Calculated properties

PET-OMAD-S (machine-learned potential) gives Au3BiSe4 in C2/m, monoclinic (remark: without LO-TO splitting) a highest phonon wavenumber at q = 0 (without LO–TO splitting) of 213 cm-1.
r2SCAN+D3(BJ) predicts that Sc2S2Se in R3m, rhombohedral (remark: without LO-TO splitting) has a highest phonon wavenumber at q = 0 (without LO–TO splitting) of 352 cm-1.
MACE-MPA-0 (machine-learned potential) predicts that BaCu2S4 in I4_1/a, tetragonal (remark: without LO-TO splitting) has a highest phonon wavenumber at q = 0 (without LO–TO splitting) of 344 cm-1.
vdW-DF3-opt1 predicts that BaPbBr in R-3m, rhombohedral (remark: without LO-TO splitting) has a highest phonon wavenumber at q = 0 (without LO–TO splitting) of 125 cm-1.
DFT (r2SCAN) predicts that NbRh2Co in P4/mmm, tetragonal (remark: without LO-TO splitting) has a highest phonon wavenumber at q = 0 (without LO–TO splitting) of 235 cm-1.
rVV10 predicts that BiPTe3 in R3m, rhombohedral (remark: without LO-TO splitting) has a highest phonon wavenumber at q = 0 (without LO–TO splitting) of 217 cm-1.
PET-MAD-S 1.6 (machine-learned potential) gives BeZnGe2As4 in I-42m (remark: without LO-TO splitting) a highest phonon wavenumber at q = 0 (without LO–TO splitting) of 517 cm-1.
PET-OMat-S (machine-learned potential) gives MnFe3Co3Pt in P4mm, tetragonal (remark: not the ground state; without LO-TO splitting) a highest phonon wavenumber at q = 0 (without LO–TO splitting) of 284 cm-1.
PET-MAD-S 1.6+D3(BJ) (machine-learned potential) predicts that CdHg2ZnTe4 in P-4m2 (remark: without LO-TO splitting) has a highest phonon wavenumber at q = 0 (without LO–TO splitting) of 177 cm-1.
DFT (r2SCAN) gives Au6In2Sb in C2/m, monoclinic (remark: doubtful: it relaxed to a cell whose proportions differ from the given one's by over 8%; without LO-TO splitting) a highest phonon wavenumber at q = 0 (without LO–TO splitting) of 147 cm-1.
PET-OMat-S (machine-learned potential) gives Nd2Ni4AlSi3 in P-4m2, tetragonal (remark: without LO-TO splitting) a highest phonon wavenumber at q = 0 (without LO–TO splitting) of 323 cm-1.
MACE-MPA-0 (machine-learned potential) predicts that YbGa2P2 in P-3m1, trigonal (remark: without LO-TO splitting) has a highest phonon wavenumber at q = 0 (without LO–TO splitting) of 279 cm-1.
PET-OMAD-S (machine-learned potential) predicts that Pd10CdGaAs2 in Pmmm, orthorhombic (remark: without LO-TO splitting) has a highest phonon wavenumber at q = 0 (without LO–TO splitting) of 251 cm-1.
DFT (PBEsol) predicts that Ba3Co in Cmmm, orthorhombic (remark: without LO-TO splitting) has a highest phonon wavenumber at q = 0 (without LO–TO splitting) of 96 cm-1.
DFT (PBEsol) gives Co6PtNi in C2/m, monoclinic (remark: without LO-TO splitting) a highest phonon wavenumber at q = 0 (without LO–TO splitting) of 261 cm-1.
PET-OMat-S (machine-learned potential) gives Nb3W6Mo2 in C2/m, monoclinic (remark: without LO-TO splitting) a highest phonon wavenumber at q = 0 (without LO–TO splitting) of 250 cm-1.